Crystal  Space group  Case  Method  Remark  Result
W2S3Se  Pmn21  two-dimensional (2D) nanosheet, 2 layers thick  PBE+D3(BJ)  -  mean distance to the nearest neighbour 2.428 Å; height between the outermost atoms 9.498 Å; mean spacing of the layers 6.188 Å
In8Se4TeS3  -  two-dimensional (2D) nanosheet  HSE06  -  ionization energy 6.46 eV
tungsten mononitride (WN)  P63mc  Ta dopant on a W site, 1/18 substitution  SevenNet-0 (machine-learned potential)  -  substitution energy -1.58 eV
Sb4SeS3Te2  Pm  -  LDA  doubtful: it includes the strain energy of another functional's geometry  energy of mixing from Sb2Se2Te and Sb2S2Te in the R-3m structure -0.348 meV/atom
TaNbO5  Pmc21  neutral Ta on the Nb site, cell size N_atoms = 28  HSE06@PBE  -  computed widest gap near the Fermi level 4.664 eV; computed gap between filled and empty levels 4.664 eV
Li2CdPd  Fm-3m  -  optB88-vdW  -  density of states within about 0.4 eV of the Fermi level 0.314 states/eV per atom
TaMoN2(11-20) surface  P3m1  d_slab = 4.6 Å  r2SCAN  -  density of states within about 0.2 eV of the Fermi level 0.370 states/eV per atom
MgZnO2(110) surface  P4/mmm  d_slab = 8.5 Å  HSE03  -  ionization energy 5.40 eV
spinel cadmium gallate  -  neutral Ga vacancy, 28-atom simulation cell, with respect to the elemental phases  MACE-MPA-0 (machine-learned potential)  -  formation energy 8.72 eV
In3GaN4  P-42m  under +0.75% of biaxial strain in the (001) plane  PBEsol  -  computed gap between filled and empty levels 0.017 eV
PtPd2  I4/mmm  (001) surface, 11.9 Å film  WC  -  density of states within about 0.2 eV of the Fermi level 2.105 states/eV per atom
CsRbAgSbCl6  F-43m  Zn dopant on a Sb site, 1/4 substitution  PBEsol  doubtful  substitution energy -0.50 eV
GaAlN2(11-20) surface  R-3m  d_slab = 5.9 Å  LDA  -  electron affinity 4.83 eV
NaLiTaNbO6  R3  -  MACE-MPA-0 (machine-learned potential)  -  shear modulus (Hill average) 56.51 GPa; Young's modulus (Hill average) 142.3 GPa; elastic constant C11 182.3 GPa; elastic constant C12 49.30 GPa; elastic constant C13 56.79 GPa; elastic constant C33 195.1 GPa
rhombohedral molybdenum(IV) sulfide  -  two-dimensional (2D) nanosheet, 2 layers thick  r2SCAN+D3(BJ)-ATM  -  hole mass (harmonic mean over directions) 1.104 m_e
GeSi6  P1  Sn dopant on a Ge site (site 1 of 2), 1/4 substitution  PET-OMat-S (machine-learned potential)  -  substitution energy 0.49 eV